{"compound": "wet-etch step in which HF and H3O⁺ in water jointly break the Sc-O bond of the Sc2O3 cluster model ScF2(H2O)-OSc(OH)2(H2O)", "system": "3 further explicit waters, etchant at 1 mol/L, its parts already together, a path on which the metal first binds the new group", "method": "ωB97M-V/SMD//B3LYP-D4", "remark": "this method missed its lab check; the metal has fewer neighbors than in many solids, so may react far more easily than its film; the metal may hold too few waters; ωB97M-V's barriers on metals are below measured ones; forms with a further bridge, which can be much lower, were left out", "gas-phase electronic component of the free-energy barrier at 25 °C [kJ/mol]": 112.9, "continuum solvation component of the Gibbs free energy barrier at 25 °C [kJ/mol]": -55.7, "ZPE correction to the activation free energy at 25 °C [kJ/mol]": -5.6, "thermal enthalpy contribution to the Gibbs free energy of activation at 25 °C [kJ/mol]": -1.5, "−TΔS‡ at 25 °C [kJ/mol]": 0.7}